First-principles data

We ran DFT (LDA) on In- and Nb-codoped o-ZrO2 (Pca2₁), In at 3.12% and Nb at 3.12% of the cation sublattice (stress-free, one quasi-random Zr30InNbO64 cell, uniform polarization reversal with the polar and spacer layers swapping roles) (remark: not checked against measurements) and found that its total energy change on polarization reversal with the dopant configuration frozen is -0.3 meV per formula unit and its spontaneous polarization P_s (half the switched charge along c) is 56.4 μC cm⁻².
We ran DFT (LDA) on Al- and Nb-codoped o-ZrO2 (Pca2₁), Al at 12.5% and Nb at 12.5% of the cation sublattice (stress-free, one quasi-random Zr24Al4Nb4O64 cell, uniform polarization reversal with the polar and spacer layers swapping roles) (remark: not checked against measurements) and found that its total energy change on polarization reversal with the dopant configuration frozen is 7.3 meV per formula unit and its spontaneous polarization P_s (half the switched charge along c) is 44.8 μC cm⁻².
We ran DFT-PBEsol on Te-substituted Pca2₁ Hf0.5Zr0.5O2, 3.12% of cation sites (stress-free, one quasi-random Zr16Hf15TeO64 cell, uniform polarization reversal with the polar and spacer layers swapping roles) (remark: not checked against measurements) and found that its total energy change on polarization reversal with the dopant configuration frozen is 0.1 meV per formula unit and its spontaneous polarization P_s (half the switched charge along c) is 52.5 μC cm⁻².
When polar orthorhombic (Pca21) Hf0.5Zr0.5O2 with Ge on 6.25% of the cation sites (stress-free, one quasi-random Hf15Zr15Ge2O64 cell, uniform polarization reversal with the polar and spacer layers swapping roles) is calculated with DFT-PBEsol (remark: not checked against measurements), the total energy change on polarization reversal with the dopant configuration frozen is -0.1 meV per formula unit and the spontaneous polarization P_s (half the switched charge along c) is 45.6 μC cm⁻².
When In- and Ta-codoped o-Hf0.5Zr0.5O2 (Pca2₁), In at 12.5% and Ta at 12.5% of the cation sublattice (stress-free, one quasi-random Hf12Zr12In4Ta4O64 cell, uniform polarization reversal with the polar and spacer layers swapping roles) is calculated with DFT (LDA) (remark: not checked against measurements), the total energy change on polarization reversal with the dopant configuration frozen is -1.8 meV per formula unit and the spontaneous polarization P_s (half the switched charge along c) is 56.3 μC cm⁻².
We ran DFT (LDA) on La- and Ta-codoped o-Hf0.5Zr0.5O2 (Pca2₁), La at 3.12% and Ta at 3.12% of the cation sublattice (stress-free, one quasi-random Hf15Zr15LaTaO64 cell, uniform polarization reversal with the polar and spacer layers swapping roles) (remark: not checked against measurements) and found that its total energy change on polarization reversal with the dopant configuration frozen is -0.8 meV per formula unit and its spontaneous polarization P_s (half the switched charge along c) is 55.6 μC cm⁻².
When polar orthorhombic (Pca21) HfO2 with Sc on 3.12% of the cation sites and Nb on 3.12% of the cation sites (stress-free, one quasi-random Hf30ScNbO64 cell, uniform polarization reversal with the polar and spacer layers swapping roles) is calculated with DFT-r2SCAN (remark: not checked against measurements), the total energy change on polarization reversal with the dopant configuration frozen is -0.1 meV per formula unit and the spontaneous polarization P_s (half the switched charge along c) is 52.2 μC cm⁻².
When polar orthorhombic (space group No. 29) ZrO2 co-substituted with La (6.25% of cation sites) and Ge (3.12% of cation sites) plus compensating O-site vacancies (1.56% of O sites) (stress-free, one quasi-random Zr29La2GeO63 cell, uniform polarization reversal through the tetragonal structure) is calculated with DFT-r2SCAN (remark: not checked against measurements), the total energy change on polarization reversal with the dopant configuration frozen is 19.3 meV per formula unit and the spontaneous polarization P_s (half the switched charge along c) is 40.3 μC cm⁻².